Calculated properties

## OH-terminated wz-CoO(0001), 5.7 bridge-bonded OH per nm², a model for cobalt's native oxide, reaction C5H7O2* + H* → Hacac at a full inhibitor layer of acetylacetone (enol) (bound by Hacac + OH* → C5H7O2* + H2O; 2.8 per nm²), simulation cell cross-section 1.40 nm²
transition-state theory on optB88-vdW//r2SCAN+rVV10 results
remark: r2SCAN+rVV10 missed its lab check on layers' densities and losses; this method nearly closes the oxide's gap
Arrhenius activation energy of the forward reaction (250 °C): 1.50 eV
log10 of the rate constant of the forward reaction in s⁻¹ (250 °C): -1.6
log10 of the reverse rate constant in s⁻¹ (250 °C): 8.8
Arrhenius activation energy of desorption of the gaseous product (250 °C): 1.18 eV
log10 of the rate constant of desorption of the gaseous product in s⁻¹ (250 °C): 6.9

## a-BN (sp²), one Ne atom, energetically preferred site in one glass model, centered 3.01 Å from the nearest atom of the unperturbed network, closest approach Ne–B at 3.07 Å
r2SCAN+rVV10 results
remark: not checked against measurements; the glass is a bond-switching model; bonds of the glass change; counted from a lower form of the glass
solution energy (from the free gas, negative if bound): -0.19 eV
zero-point correction to the solution energy: 0.01 eV

## wurtzite GaN with Sr on 4.17% of the cation sites and Zr on 4.17% of the cation sites, stress-free, one quasi-random Ga44Sr2Zr2N48 cell
r2SCAN+rVV10 results
effective coordination number of N: 3.8
mean bond length of N: 1.957 Å

## ZrO$_{2}$:In,Nb (12.5 and 12.5 cat%, respectively) in the monoclinic P21/c phase, σ = 0, single SQS configuration, Zr$_{24}$In$_{4}$Nb$_{4}$O$_{64}$
r2SCAN results
remark: not checked against measurements
calculated band gap (counting any defect levels): 3.34 eV